First-principles data

[MACE-MPA-0 (machine-learned potential)] tetragonal Y3ScIn4(110) surface (space group P4/mmm), 7.7 Å thick film: E_surf = 0.9 J/m2
[PET-OMAD-S (machine-learned potential)] hexagonal Ti4InBiN2(11-20) surface (space group P-6m2), 8.0 Å thick film: E_surf = 1.5 J/m2
[r2SCAN] monoclinic iridium monosilicide(100) surface (space group P21/c), 8.4 Å thick film: E_surf = 1.7 J/m2
[PET-OMAD-S (machine-learned potential)] CdAs2 (space group P41212), (001) surface, 15.5 Å film: E_surf = 0.3 J/m2
[HSE06] tetragonal Mg2Ru2P(100) surface (space group P4/mbm), 9.0 Å thick film (remark: doubtful: it includes the strain energy of another functional's geometry): E_surf = 1.9 J/m2
[r2SCAN] BaRu2Ge2 (space group Fddd), (100) surface, 7.9 Å film: E_surf = 1.4 J/m2
[SevenNet-l3i5 (machine-learned potential)] NbPtAu (space group Cmcm), (001) surface, 4.6 Å film: E_surf = 1.2 J/m2
[r2SCAN] hexagonal TaAu5(10-10) surface (space group P-62m), 17.1 Å thick film: E_surf = 1.3 J/m2
[HSEsol] tetragonal Ti5Rh4Pt(110) surface (space group P4/mmm), 6.1 Å thick film (remark: doubtful: it includes the strain energy of another functional's geometry): E_surf = 2.2 J/m2
[PBEsol] RhPtGe (space group F-43m), (110) surface, 8.1 Å film: E_surf = 1.8 J/m2
[r²SCAN+D4+SOC] cubic Bi5Se8(001) surface (space group F-43m), 17.9 Å thick film (remark: doubtful: it includes the strain energy of another functional's geometry): E_surf = 0.2 J/m2
[r²SCAN+SOC] monoclinic Zr5TiC6(100) surface (space group C2/m), 13.8 Å thick film (remark: doubtful: it includes the strain energy of another functional's geometry): E_surf = 1.6 J/m2
[r2SCAN] PbTe2 (space group I4/mcm), (100) surface, 6.9 Å film: E_surf = 0.3 J/m2
[r2SCAN] orthorhombic Co2PtNi4(010) surface (space group Imm2), 5.2 Å thick film (remark: doubtful: it includes the strain energy of another functional's geometry): E_surf = 2.4 J/m2
[LDA] monoclinic Sc5SbSe5(100) surface (space group C2/m), 5.8 Å thick film (remark: doubtful: it includes the strain energy of another functional's geometry): E_surf = 1.6 J/m2
[r²SCAN+SOC] orthorhombic ScHfZr2(001) surface (space group Pnma), 12.8 Å thick film (remark: doubtful: it includes the strain energy of another functional's geometry): E_surf = 1.8 J/m2
[PET-OMat-S (machine-learned potential)] orthorhombic Cu2SnS2Se(110) surface (space group Cmc21), 17.3 Å thick film: E_surf = 0.4 J/m2
[PBEsol] L21 TbPd2Sn(110) surface, 9.5 Å thick film: E_surf = 1.1 J/m2
[PBEsol] hexagonal Ti4InC2P(11-20) surface (space group P-6m2), 4.7 Å thick film: E_surf = 2.5 J/m2
[LDA] kotulskite (PdTe) (space group P63/mmc), (10-10) surface, 3.6 Å film: E_surf = 0.7 J/m2
[PBEsol] PdNi (space group C2/m), (001) surface, 8.6 Å film: E_surf = 2.1 J/m2
[MACE-MPA-0 (machine-learned potential)] rhombohedral HfV3C4(11-20) surface (space group R-3m), 6.0 Å thick film: E_surf = 2.4 J/m2
[r2SCAN] IrPTe (space group Pca21), (010) surface, 6.1 Å film: E_surf = 0.8 J/m2
[r2SCAN] K2PdNiH6 (space group P-3m1), (11-20) surface, 11.2 Å film: E_surf = 0.4 J/m2